Computed values

CrIn<sub>2</sub>Se<sub>2</sub>S<sub>2</sub> (Imma, No. 74) by PET-OMat-S (machine-learned potential) => G<sub>VRH</sub> 18.85 GPa, polycrystalline Young's modulus (Hill) 50.45 GPa, highest Γ-point phonon frequency of the simulation cell 284.2 cm-1, CrIn<sub>2</sub>Se<sub>4</sub>–CrIn<sub>2</sub>S<sub>4</sub> mixing energy (Imma endmembers as reference) -4.694 meV atom⁻¹, Poisson's ratio (Hill) 0.338, longitudinal wave speed c<sub>L</sub> in a polycrystal 3.953 km/s
CsTiTe2 (C2/c) by HSE => computed E<sub>g</sub> 1.90 eV
(1 1 0) Zr<sub>2</sub>TiNb<sub>2</sub>N<sub>5</sub> surface (I4mm, No. 107), 4.4 Å film by HSE (remark: doubtful: it includes the strain energy of another functional's geometry) => surface formation energy 1.36 J/m^2
ordered Sn<sub>0.5</sub>Ge<sub>0.5</sub>Te (Cm, No. 8) by PBE0-1/3+SOC (remark: doubtful: the k-mesh, or the interpolation on it, may be too coarse) => computed maximum gap around the Fermi energy 1.292 eV, computed HOMO-LUMO energy gap ΔE<sub>HL</sub> 1.292 eV
Rh4Ni5, (100) film, about 8 Å thick ({110} on the underlying cubic axes) by HSE (remark: doubtful) => work function Φ 4.20 eV
ordered W<sub>0.5</sub>Mo<sub>0.5</sub>SSe (Pmn2<sub>1</sub>, No. 31), gallium-on-tungsten substitution (Ga<sub>W</sub>), 1 in 4 by LDA (remark: doubtful: it includes the strain energy of another functional's geometry) => substitution energy E<sub>sub</sub> 4.40 eV
(0 0 1) SrCaInN surface (Cmcm, No. 63), 14.8 Å film by GGA-PBEsol => work function Φ 3.15 eV
Ti<sub>8</sub>Ir<sub>2</sub>Ga (C2/m, No. 12) by MACE-MPA-0 (machine-learned potential) => E<sub>form</sub> -0.47 eV per atom
(10-10) In<sub>5</sub>AlAs<sub>6</sub> surface (P31m, No. 157), 12.7 Å film by HSE => EA 3.88 eV
YCu<sub>3</sub>Ga<sub>2</sub> (P6/mmm, No. 191), zinc-on-gallium substitution (Zn<sub>Ga</sub>), 1 in 12 by GGA-PBEsol => substitution energy E<sub>sub</sub> 0.31 eV
(0 1 0) K<sub>2</sub>SrCd<sub>2</sub>O<sub>4</sub> surface (C2/m, No. 12), 3.7 Å film by HISS => EA 1.18 eV
gamma-Ge3N4 (Fd-3m) by DD-r2SCANH => computed maximum gap around the Fermi energy 3.788 eV, computed HOMO-LUMO energy gap ΔE<sub>HL</sub> 3.788 eV